Computed values

C28H40Cl4N2Nb (P1, no. 1) by r²SCAN+rVV10 → Nb-site V_zz 3.58 ×10²¹ V/m², EFG asymmetry (Nb) 0.65, unsigned quadrupole coupling constant (QCC) of Nb 27.7 MHz, maximum niobium nuclear quadrupole resonance (NQR) frequency 4.45 MHz
Sr2Eu2Bi2O (I4/mmm, no. 139) by r²SCAN+rVV10 → 6p-projected electron count per Bi site in the occupied bands 4.4, normalized first moment of the occupied Bi 6p projected density of states about E_F -2.42 eV, 2p-projected electron count per O site in the occupied bands 4.9, normalized first moment of the occupied O 2p projected density of states about E_F -4.70 eV
MgCd5P2Cl6 (P-3m1, no. 164) by r²SCAN+rVV10 shifted to the HSE06 gap → ordinary-ray index of refraction at a wavelength of 589 nm 2.16, refractive index along the c axis at 589 nm 2.24
Mg3Rh2Ag (P4/mmm, no. 123) by r2SCAN → lightness (L*) 83, redness (a*) 2, b* (CIELAB color) 6, C* (CIELAB color) 7
ZrTaNbIr (F-43m, no. 216) by r2SCAN → unscreened Drude plasma energy 4.78 eV, lowest plasmon energy 14.33 eV, plasmonic figure of merit −ε′/ε″ at 633 nm 0.03, percentage of solar radiation absorbed by an opaque slab 34 %, VLT (10 nm film) 15 %, mean imaginary part of the interband dielectric function from 800 to 2500 nm 60
Zr3Co2CuAl3 (P-62m, no. 189) by r2SCAN → lightness (L*) 81, redness (a*) 0.00, b* (CIELAB color) 3, C* (CIELAB color) 3
LiSrAuS2 (P2/c, no. 13) by r2SCAN → hole band mass in a direction inclined at 16° to [001] 0.58 m₀, effective mass of holes at 16° to the bc-plane normal 0.85 m₀, m*_h,b 1.1 m₀
La2RhPt (Amm2, no. 38) by r2SCAN → electronic DOS at the Fermi energy 0.51 per eV per atom
Mg6AuZn2 (P-3m1, no. 164) by r2SCAN → unscreened Drude plasma energy 6.70 eV, minimum unscreened plasma energy over polarizations 6.02 eV, lowest plasmon energy 11.35 eV, plasmonic figure of merit −ε′/ε″ at 633 nm 2.0, percentage of solar radiation absorbed by an opaque slab 15 %, VLT (10 nm film) 20 %
Ni2Si3 (P63/mmc, no. 194) by r2SCAN (remark: metallic, and in good metals electrons carry most of the heat) → electronic contribution to the thermal conductivity at room temperature (Wiedemann–Franz law) 74 W m⁻¹ K⁻¹, K/μ 2.43, longitudinal wave velocity 7.15 km s⁻¹, shear wave velocity 3.69 km s⁻¹, mean sound velocity v_m 4.13 km s⁻¹, Debye temperature 525 K, minimum lattice contribution to the thermal conductivity 1.5 W m⁻¹ K⁻¹
ZrGaSb (Fdd2, no. 43) by r2SCAN → 4d-projected electron count per Zr site in the occupied bands 3.3, normalized first moment of the occupied Zr 4d projected density of states about E_F -1.95 eV, 4s-projected electron count per Ga site in the occupied bands 1.3, normalized first moment of the occupied Ga 4s projected density of states about E_F -5.86 eV, 4p-projected electron count per Ga site in the occupied bands 2.1, normalized first moment of the occupied Ga 4p projected density of states about E_F -3.19 eV
Sc2NiPt2Zn (Ibam) by r2SCAN → plasma energy ħω_p 3.19 eV, root mean square (RMS) electron velocity on the Fermi surface 4.31 ×10⁵ m/s, ρ·λ 22.7 ×10⁻¹⁶ Ω m², min. plasma freq. 2.14 eV, maximum plasma frequency 3.76 eV, resistivity × MFP along the best axis 17.6 ×10⁻¹⁶ Ω m²
GaPO4 (Cc, no. 9) by r2SCAN → single-crystal elastic constant C44 3.3 GPa, single-crystal elastic constant C55 56.4 GPa, single-crystal elastic constant C66 19.8 GPa, single-crystal elastic constant C15 -1.8 GPa, single-crystal elastic constant C25 -5.8 GPa, single-crystal elastic constant C35 -0.8 GPa
Mn3(P2O7)2 (P-1) by r²SCAN+U → 3d-projected electron count per Mn site in the occupied bands 5.0, mean energy of the filled manganese 3d states measured from the valence band edge -3.45 eV, 3p-projected electron count per P site in the occupied bands 1.1, mean energy of the filled phosphorus 3p states measured from the valence band edge -6.39 eV, 2p-projected electron count per O site in the occupied bands 5.0, mean energy of the filled oxygen 2p states measured from the valence band edge -4.03 eV
LaAu6In (Pmm2, no. 25) by r2SCAN → 5d-projected electron count per La site in the occupied bands 2.0, normalized first moment of the occupied La 5d projected density of states about E_F -3.16 eV, 4f-projected electron count per La site in the occupied bands 0.2, normalized first moment of the occupied La 4f projected density of states about E_F -2.63 eV, 5d-projected electron count per Au site in the occupied bands 9.7, normalized first moment of the occupied Au 5d projected density of states about E_F -4.60 eV
Rb2AgCmBr6 (Fm-3m) by HSE06 → computed E_g (direct) 4.69 eV, bandgap calculated with spin–orbit coupling (SOC) 3.82 eV